Crystal & Case & Method & Remark & Result \\
\hline
H$_2$S adsorbed on an amorphous SiO$_2$ surface with 2.1 –OTMS and 2.1 OH per nm² & coverage 0.69 × 10¹⁴ cm⁻², molecular state & RPA+rSE@PBEsol//r²SCAN+rVV10 & not checked against measurements; one small patch, and a learned potential made the glass; the surface is metastable, as it has a lower form & adsorption energy (negative if bound) -0.32 eV \\
Ta(NtBu)(NEt2)3 adsorbed on Si(100)-(2×1), with one Cl on each dimer atom & coverage 0.42 × 10¹⁴ cm⁻², molecular state & rev-vdW-DF2//r²SCAN+rVV10 & not checked against measurements; the gap nearly closes, so it's sensitive to the cell and method & adsorption energy (negative if bound) -0.65 eV \\
PH$_3$ bound to hydroxylated monoclinic HfO$_2$(-111), areal OH densities: terminal 2.3/nm², bridging 2.3/nm² & coverage 0.76 × 10¹⁴ cm⁻², molecular state & RPA@PBEsol//r²SCAN+rVV10 & not checked against measurements & adsorption energy (negative if bound) -0.68 eV \\
P(NMe2)3 adsorbed on hydroxylated α-Al2O3(0001), with 15.3 bridging OH per nm² & coverage 0.73 × 10¹⁴ cm⁻², molecular state & ωB97M-V//r²SCAN+rVV10 & not checked against measurements & adsorption energy (negative if bound) -0.86 eV \\
Ru(chd)(CO)3 adsorbed on Ru(10-11) & chd: 1,3-cyclohexadiene & optB88-vdW//rev-vdW-DF2 & the same calculation in rev-vdW-DF2 missed its lab check; some starts fell apart, so it may be short-lived & adsorption energy (negative if bound) -4.17 eV; formation energy (against Ru(s), CH4(g), H2O(g) and H2(g)) 7.52 eV \\
MoH2Cp2 adsorbed on Mo(110) precovered with 1.7 (Cp) per nm² & A = 1.75 nm² & r²SCAN+rVV10//rev-vdW-DF2 & the same calculation in rev-vdW-DF2 missed its lab check on clean surfaces & adsorption energy (negative if bound) -4.60 eV \\